{"compound": "KAlTe2", "space_group": "I4/mcm", "method": "HSE06", "magnetic moment [μB/atom]": 0.00}
{"compound": "GdSeI", "space_group": "Pmmn", "system": "(001)-oriented surface", "method": "r2SCAN+rVV10", "γ_surf [J m⁻²]": 0.10}
{"compound": "LuSc(BO3)2", "space_group": "R-3", "system": "neutral V_O", "method": "r2SCAN", "change in net magnetic moment per vacancy [Bohr magnetons]": 0.00}
{"compound": "AlN (aluminium nitride)", "space_group": "Pm-3n", "method": "G0W0 with the Bethe-Salpeter equation (from r2SCAN)", "calculated optical bandgap at the G0W0/BSE level [eV]": 4.44, "lowest direct exciton energy (G0W0+BSE) [eV]": 4.44, "calculated exciton binding energy Eb accounted for in the optical band gap [eV]": 0.30, "lab value": "AlN (phase not stated): band gap 6.2 eV (extrapolated to 0 K, Varshni fit)"}
{"compound": "BiRhO3", "space_group": "Cmcm", "method": "HSE06", "calculated minimum direct band gap [eV]": 2.33}
{"compound": "Cs5HI4", "space_group": "P4/m", "method": "r2SCAN+rVV10", "ΔEf [eV/atom]": -1.46}
{"compound": "GeTe (germanium monotelluride)", "space_group": "P6_3mc", "method": "r2SCAN+rVV10", "magnetic moment [μB/atom]": 0.00}
{"compound": "Lu2MgHfO6", "space_group": "R-3", "method": "r2SCAN", "elastic shear modulus [GPa]": 79, "E [GPa]": 204}
{"compound": "Mg3Cu2", "space_group": "P4_2/mnm", "system": "(100)-oriented surface", "method": "r2SCAN", "γ_surf [J m⁻²]": 1.16}
{"compound": "Cu6GaGe", "space_group": "R-3m", "method": "RPBE", "remark": "relaxed again to a volume 8% larger than its try's", "H adsorption energy (RPBE) [eV]": -0.12, "S adsorption energy (RPBE) [eV]": -0.99, "ΔE_H* − ΔE_S* (RPBE) [eV]": 0.87}
{"compound": "Hf4AlC3", "space_group": "P6_3/mmc", "method": "r2SCAN", "ΔEf [eV/atom]": -0.95}
{"compound": "Li2MgB4C4", "space_group": "C2/c", "method": "r2SCAN+rVV10", "magnetic moment [μB/atom]": 0.00}
{"compound": "Cs5La6CuSe12", "space_group": "P321", "method": "r2SCAN+rVV10", "ΔEf [eV/atom]": -1.97}
{"compound": "HgInAsSe", "space_group": "R3m", "method": "HSE06", "calculated minimum direct band gap [eV]": 0.20, "calculated energy gap including spin-orbit interaction [eV]": 0.08}
{"compound": "RuTeS", "space_group": "Pbca", "system": "(001) surface", "method": "r2SCAN", "γ_surf [J m⁻²]": 0.86}
{"compound": "CsK4NaIn2NHS5", "space_group": "P1", "method": "r2SCAN+rVV10", "elastic shear modulus [GPa]": 9, "E [GPa]": 24}
{"compound": "CaC2-III", "space_group": "C2/m", "method": "the RPA on the rivals' mixture (on r2SCAN's orbitals)", "ΔE_RPA relative to the competing phase mixture [meV atom⁻¹]": -31}
{"compound": "CuMnS2", "space_group": "Pnma", "system": "(101)-oriented surface", "method": "r2SCAN", "γ_surf [J m⁻²]": 0.44}
{"compound": "Zr15Co13Bi15", "space_group": "Imm2", "system": "neutral V_Zr, Zr-rich", "method": "r2SCAN", "E_f [eV]": 0.18}
{"compound": "Cs2CaPt2", "space_group": "Ibam", "method": "r2SCAN+rVV10", "ΔEf [eV/atom]": -0.24}
{"compound": "Co4Ni16OsPt19", "space_group": "I4", "method": "r2SCAN", "elastic shear modulus [GPa]": 97, "E [GPa]": 256}
{"compound": "PbMgV2O8", "space_group": "C2/m", "method": "r2SCAN+U", "ΔEf [eV/atom]": -2.17}
{"compound": "K2CuAlP2", "space_group": "P-4m2", "method": "HSE06", "calculated minimum direct band gap [eV]": 1.08}
{"compound": "TlLa11Mo12N36", "space_group": "C2", "method": "HSEsol", "atomic volume [Å³ per atom]": 15.6}